Calculated properties

O3SiZn (Imm2, no. 44), -2% biaxial strain in the (010) plane by DFT-PBEsol → hole conductivity effective mass (directional harmonic mean) 0.996 m_0, avg. in-plane stress (+ = tension) -11.89 GPa
In2AlP2As (P3m1) by DFT-r2SCAN → hole conductivity effective mass (directional harmonic mean) 0.195 m_0
HgZn5Se6 (Pm), -1% biaxial strain in the (001) plane by mBJ → hole conductivity effective mass (directional harmonic mean) 0.462 m_0
Cs2Pd2PtS4 (Fmmm, no. 69) by SCAN (remark: doubtful) → hole conductivity effective mass (directional harmonic mean) 3.587 m_0
Li2TiO3 (C2/c), -0.8% biaxial strain in the (001) plane by DFT-PBE (remark: doubtful) → hole conductivity effective mass (directional harmonic mean) 1.152 m_0
Au3RbSe2 (P-3m1, no. 164), +3.6% biaxial strain in the (0001) plane by revPBE → hole conductivity effective mass (directional harmonic mean) 0.736 m_0, strain energy Es 4.956 meV per atom, avg. in-plane stress (+ = tension) 0.640 GPa
Cd7S4Se3 (R3m, no. 160) by DFT-PBEsol → hole conductivity effective mass (directional harmonic mean) 0.257 m_0
MgNb2O8Sn (Amm2, no. 38) by DFT-PBE → hole conductivity effective mass (directional harmonic mean) 1.556 m_0
SnI2, sheet by WC → hole conductivity effective mass (directional harmonic mean) 1.012 m_0
ZrTiCl8 (P2), +1.5% biaxial strain in the (001) plane by DFT (LDA) (remark: doubtful) → hole conductivity effective mass (directional harmonic mean) 1.339 m_0
Sn2GeSiO8 (Pm), -1.5% biaxial strain in the (001) plane by DFT (LDA) → hole conductivity effective mass (directional harmonic mean) 1.787 m_0
O6PbSrTi2 (P4mm, no. 99), +3% uniaxial strain along [110], other dimensions held by DFT-PBEsol (remark: doubtful) → hole conductivity effective mass (directional harmonic mean) 1.528 m_0